Computed values

r2SCAN with a full core hole run on amorphous GaZnO_x (Ga/Zn = 2/1), O atom (neighbours Ga at 1.84 Å (which has 4 O), Ga at 1.88 Å (5 O), Zn at 1.97 Å (4 O)), defect-free, quenched sample 2, 1 eV broadening, energy scale calibrated to ZnO's measured peak (remark: not checked against measurements; a learned potential made the glass) finished: absolute height of the 1st of 2 peaks in the oxygen K-edge absorption spectrum = 1.05 Mb, O K-edge XAS intensity at the top of peak 2 of 2 (as a cross section) = 0.39 Mb
optB88-vdW//rev-vdW-DF2 run on elementary step Al(CH3)2Cl* → Al(CH3)2* + Cl* on NiAl(110) (Al/Ni termination, CH3 precoverage 7.5 nm⁻²), 0.94 nm² cell (remark: the same calculation in rev-vdW-DF2 missed its lab check on clean surfaces' barriers; an adsorbed state may be short-lived; the layer has a lower arrangement that the search missed; the barrier may be far too high, as the path may not begin at the reactant's lowest pose; the layer rearranges into a higher form than its reference, and a lower one may exist) finished: intrinsic activation energy of the surface step, from the adsorbed reactant = 0.90 eV
RPBE//r2SCAN+rVV10 run on initially bare Au(111), after adsorbing 1.1 Cl per nm², removal of one surface atom as AuCl(g), 0.87 nm² cell (remark: not checked against measurements; an upper bound) finished: removal energy at the easiest site found, with any ligands taken from the surface = 2.05 eV
r2SCAN+rVV10 + transition-state theory with a kT/h prefactor run on O vacancy in the interface region of SiO2 on relaxed Si0.25Ge0.75(001), 5.4 Å into the amorphous SiO2 from interface 1, total charge 0, reaction: Si-Si + H2 → Si-H + H-Si (remark: one path at one site in one model; may include a change elsewhere in the stack; not checked against measurements) finished: log10 of the ZPE-corrected forward rate constant in s⁻¹ at 125 °C = -14.4, log10 of the ZPE-corrected forward rate constant in s⁻¹ at 400 °C = -3.0, log10 k_−1 (k_−1 in s⁻¹, reverse step, ZPE-corrected) at 125 °C = -26.0, log10 k_−1 (k_−1 in s⁻¹, reverse step, ZPE-corrected) at 400 °C = -9.9
rev-vdW-DF2 run on pristine α-Al2O3(0001), ordered monolayer of the phosphonic acid C6H2F5O3P (R-PO(OH)2 → RPO3H* + H*, R = pentafluorophenyl, H* on a surface anion), 2.04 molecules per nm², 2 per cell (remark: this kind of calculation missed its lab check; such changes were mostly too negative; protons moved, so the layer isn't quite the equation's product; includes a rearrangement of the surface) finished: coating-induced vacuum level shift without band bending = 1.07 eV
rev-vdW-DF2 run on reaction SiHCl3* → SiHCl2* + Cl* on Si-terminated Mo3Si(110) precovered with 3.0 CO per nm², 1.35 nm² cell (remark: this method missed its lab check on clean surfaces' barriers; DFT didn't follow the whole path) finished: intrinsic activation energy of the surface step, from the adsorbed reactant = 0.10 eV, reverse reaction barrier with respect to separately adsorbed products = 1.03 eV
r2SCAN+rVV10 run on β-Si3N4(0001) with 6.0 NH2 and 6.0 NH per nm², reaction N-SiBr3* + NH3 → N-SiBr2(NH2)* + HBr (co-reactant's ligand exchange; following N-H* + SiBr4 → N-SiBr3* + HBr; the grafted Si is bonded to one NH of the surface), 1.50 nm² cell finished: μ_after − μ_before for the surface in this step (per cell, outward component, without any gaseous product) = 0.03 e Å
LDA on PBEsol geometries run on non-crystalline Ni45Al30O25, melt-quenched, begun with parallel moments (remark: its elements have begun to separate, so it may depend on the cell's size; a learned potential made the glass) finished: mean site moment size = 0.02 Bohr magnetons, peak magnitude of the atomic magnetic moments = 0.44 Bohr magnetons